Computed values

| crystal | system | theory | remark | result |
|---|---|---|---|---|
| cyclo[CH2CH2CH2CHCH] adsorbed on Si-terminated Mo5Si3(110) | - | r²SCAN+rVV10//rev-vdW-DF2 | the same calculation in rev-vdW-DF2 missed its lab check | adsorption energy (negative if bound) -1.70 eV; formation energy (against CH4(g) and H2(g)) 3.72 eV |
| SiCl4/Rh(111), clean surface | molecularly adsorbed at 1.01 per nm² | r²SCAN+rVV10 | this method missed its lab check; at best metastable, as a reacted form is lower in r2SCAN+rVV10 | adsorption energy (negative if bound) -0.77 eV |
| H2O adsorbed on Si(111), with one OH on each top Si atom | coverage 0.87 per nm², intact | HSE06-D3//r²SCAN+rVV10 | not checked against measurements; an idealized termination | adsorption energy (negative if bound) -0.79 eV |
| benzaldehyde adsorbed on hydroxylated α-Al2O3(0001), with 15.3 bridging OH per nm² | molecularly adsorbed at 0.73 per nm² | ωB97M-V//r²SCAN+rVV10 | not checked against measurements | adsorption energy (negative if bound) -0.88 eV |
| atomic O adsorbed on amorphous SiO2 with 4.1 OH per nm² | coverage 0.69 per nm² | rev-vdW-DF2//r²SCAN+rVV10 | the same calculation in r2SCAN+rVV10 missed its lab check; distant slab atoms move, so it may depend on the cell's size; one small patch, and a learned potential made the glass; the surface is metastable, as it has a lower form; a bond of the surface opens | adsorption energy (negative if bound) -2.23 eV; adsorption energy (against half a free O2 molecule) 0.85 eV |
| Ti(OiPr)4 adsorbed on fluorinated monoclinic HfO2(-111), with 18.3 F per nm² | molecularly adsorbed at 0.57 per nm² | ωB97M-V//r²SCAN+rVV10 | not checked against measurements; the surface is metastable, as it has a lower form; a bond of the surface opens | adsorption energy (negative if bound) -2.90 eV |
| SiH3OC(CH3)(CHC(CH3)(O)) on CoSi2(111), Si termination | - | RPBE//rev-vdW-DF2 | the same calculation in rev-vdW-DF2 missed its lab check; a lower, chelated state may have been missed | adsorption energy (negative if bound) 0.44 eV; formation energy (against CH4(g), H2O(g), SiH4(g) and H2(g)) 6.65 eV |
| CHCNH2* on Ni/Si-terminated NiSi(111) | - | rev-vdW-DF2 | this method missed its lab check | adsorption energy (negative if bound) -3.22 eV; formation energy (against CH4(g), NH3(g) and H2(g)) 1.88 eV |
| atomic O on the bare (-111) surface of monoclinic ZrO2 | coverage of 0.75 nm⁻² | HSE06-D3//r²SCAN+rVV10 | not checked against measurements | adsorption energy (negative if bound) -2.59 eV; adsorption energy (against half a free O2 molecule) 0.13 eV |
| HfCp2Me2 adsorbed on amorphous Si3N4 with 4.3 NH2 and 4.3 NH per nm² | molecularly adsorbed at 0.86 per nm² | rev-vdW-DF2//r²SCAN+rVV10 | not checked against measurements; one small patch, and a learned potential made the glass; the surface is metastable, as it has a lower form | adsorption energy (negative if bound) -0.73 eV |
| CH3CH(CH3)CH3* on Al/Ni-terminated NiAl(110) | - | RPBE//rev-vdW-DF2 | the same calculation in rev-vdW-DF2 missed its lab check | adsorption energy (negative if bound) 0.23 eV; formation energy (against CH4(g) and H2(g)) 2.59 eV |
| fluorine adatom on hydrogen-terminated germanium (100)-(2×1) with one hydrogen atom on each dimer atom | coverage of 0.78 nm⁻² | ωB97M-V//r²SCAN+rVV10 | not checked against measurements; a bond of the surface opens | adsorption energy (negative if bound) -3.12 eV; adsorption energy (against half a free F2 molecule) -2.30 eV |
| C(CH2CH3)CH2CH2CHCHCH ring adsorbed on Mo(110) | - | rev-vdW-DF2 | this method missed its lab check | adsorption energy (negative if bound) -2.69 eV; formation energy (against CH4(g) and H2(g)) 4.93 eV |
| W(NtBu)2(NMe2)2 adsorbed on amorphous InGaZnO4 with 6.9 OH per nm² | molecularly adsorbed at 0.43 per nm² | RPBE-D3//r²SCAN+rVV10 | not checked against measurements; partly dissociated, with a bond stretched by over 18%; one small patch, and a learned potential made the glass; the surface is metastable, as it has a lower form; a bond of the surface opens | adsorption energy (negative if bound) -2.03 eV |
| CH3OH adsorbed on Ir(111) precovered with 1.9 (EtCp) per nm² | 1.61 nm² cell | r²SCAN+rVV10//rev-vdW-DF2 | the same calculation in rev-vdW-DF2 missed its lab check on clean surfaces | adsorption energy (negative if bound) -0.67 eV |
| hexafluorobutadiene adsorbed on bare AlN(10-10) | molecularly adsorbed at 1.08 per nm² | rev-vdW-DF2//r²SCAN+rVV10 | not checked against measurements; at best metastable, as a reacted form is lower in r2SCAN+rVV10 | adsorption energy (negative if bound) -2.65 eV |